Simulation summary

- In2AlNAs2 (space group Imm2), (100) surface, 5.8 Å film: DFT (PBEsol) electron affinity 4.5 eV